Simulation summary

- Co2Ni3Si10 (cobalt nickel silicide) (C2/m), Fe substituting for Ni (FeNi) (site 2 of 2), 1-in-6 replacement: LDA DOS near E_F (about ±0.4 eV) 0.238 states/eV per atom
- Ti2CN (R-3m), B substituting for C, 1 in 7: vdW-DF-C09 DOS near E_F (about ±0.4 eV) 0.293 states/eV per atom
- Pd2Si (palladium silicide) (I4/mmm), Au substituting for Pd (AuPd), +1.5% biaxial strain in the (001) plane, 1/16 doping: PBEsol DOS near E_F (about ±0.4 eV) 0.441 states/eV per atom
- NbMoS4 (niobium molybdenum sulfide) (P-3m1), neutral vacant Nb site (VNb), 36-atom host supercell: PBE+D3(BJ) DOS near E_F (about ±0.4 eV) 0.347 states/eV per atom
- Ru3Ni intermetallic (P-6m2), Fe substituting for Ni (FeNi), +1% biaxial strain in the (0001) plane, 1/9 doping: AM05 DOS near E_F (about ±0.4 eV) 1.062 states/eV per atom, electron spin polarization in an energy window around E_F -4.01 %, total magnetization of the cell 3.333 μB, largest on-site spin moment 2.574 μB
- ordered ZrSi0.5Ge0.5 (Pmn21), Ga substituting for Si (GaSi), 25% Ga substitution: PBEsol DOS near E_F (about ±0.4 eV) 0.341 states/eV per atom
- Na2Re2AsP (P4mm), Se substituting for P (SeP), +3% biaxial strain in the (001) plane, 1/4 doping: LDA DOS near E_F (about ±0.4 eV) 0.521 states/eV per atom
- Cu3Sn intermetallic (P63/mmc): PBEsol DOS near E_F (about ±0.4 eV) 0.269 states/eV per atom
- TiMoP (titanium molybdenum phosphide) (Pmn21), W substituting for Mo (WMo) (7-fold site), 12.5% W substitution: PBEsol DOS near E_F (about ±0.4 eV) 0.577 states/eV per atom
- In3Sn intermetallic (Cmmm): PBEsol DOS near E_F (about ±0.4 eV) 0.447 states/eV per atom
- ordered Ta0.25Nb0.75N (Pmm2): LDA DOS near E_F (about ±0.4 eV) 0.200 states/eV per atom
- HgGeSb2 (R3m), Si substituting for Sb (next to 3 Ge and 1 Hg), 25% Si: LDA DOS near E_F (about ±0.4 eV) 0.316 states/eV per atom
- alpha-La3Al11, Zn substituting for Al (ZnAl) (10-fold site), 9.09% Zn substitution: PBEsol DOS near E_F (about ±0.4 eV) 0.324 states/eV per atom
- Sc6CdIn intermetallic (P-6m2), neutral Cd self-interstitial (Cd_i), 24-atom host supercell: PBEsol DOS near E_F (about ±0.4 eV) 1.244 states/eV per atom
- GaAlPSb (R3m), Sn substituting for Sb (SnSb) (next to 1 Al and 3 Ga), 1-in-8 replacement: PBE DOS near E_F (about ±0.4 eV) 0.084 states/eV per atom
- Nb7MoN8 (niobium molybdenum nitride) (Pmm2), neutral vacant Nb site (VNb) (site 2 of 5), 32-atom host supercell: PBEsol DOS near E_F (about ±0.4 eV) 0.291 states/eV per atom
- ordered Sn0.3Ge0.7 (Cm), Sb substituting for Sn (SbSn) (next to 2 Ge and 2 Sn), 16.7% Sb substitution: LDA DOS near E_F (about ±0.4 eV) 0.157 states/eV per atom
- NbWSe2S2 (P3m1), neutral vacant Nb site (VNb), 24-atom host supercell: GFN1-xTB (tight binding) DOS near E_F (about ±0.4 eV) 0.448 states/eV per atom
- rock-salt TiN (Fm-3m): r2SCAN DOS near E_F (about ±0.4 eV) 0.391 states/eV per atom
- RhIr3O8 (rhodium iridium oxide) (P2/m), neutral interstitial N atom (N_i), 24-atom host supercell: PBE DOS near E_F (about ±0.4 eV) 0.462 states/eV per atom
- Ta3Ni2Si (tantalum nickel silicide) (Fd-3m), neutral vacant Si site (VSi), 24-atom host supercell: PBEsol DOS near E_F (about ±0.4 eV) 0.872 states/eV per atom
- AlCdZr2Ni4In2 (Amm2): LDA (remark: doubtful: the average over energy may be far from the value at the Fermi level itself, and can even change the other way) DOS near E_F (about ±0.4 eV) 0.572 states/eV per atom
- Si3C (P3m1), neutral Si antisite on the C site (SiC) (site 1 of 3), 36-atom host supercell: GFN1-xTB (tight binding) DOS near E_F (about ±0.4 eV) 0.126 states/eV per atom
- Pt2Ni2GeSi3 (Pm): PW91 DOS near E_F (about ±0.4 eV) 0.259 states/eV per atom
- Co2NiSi6 (cobalt nickel silicide) (P-3m1), Al substituting for Co (AlCo), 12.5% Al substitution: PBEsol DOS near E_F (about ±0.4 eV) 0.250 states/eV per atom
- Y3TiO6 (yttrium titanium oxide) (R3): optB88-vdW (remark: doubtful) DOS near E_F (about ±0.4 eV) 0.342 states/eV per atom
- TaGe2 (P3212): r2SCAN DOS near E_F (about ±0.4 eV) 0.303 states/eV per atom
- Ti3Nb2N5 (titanium niobium nitride) (C2/m): PBEsol DOS near E_F (about ±0.4 eV) 0.422 states/eV per atom
- TaNBr (P3m1): PBE+D3(BJ) DOS near E_F (about ±0.4 eV) 0.424 states/eV per atom
- CaF2-type NiSi2: PBEsol DOS near E_F (about ±0.4 eV) 0.271 states/eV per atom
- CoNi3Si8 (cobalt nickel silicide) (Pmmm): PBEsol DOS near E_F (about ±0.4 eV) 0.195 states/eV per atom
- Zr6Co4GeSi5 (Cm), neutral O interstitial, 48-atom cell: PBEsol+U DOS near E_F (about ±0.4 eV) 0.675 states/eV per atom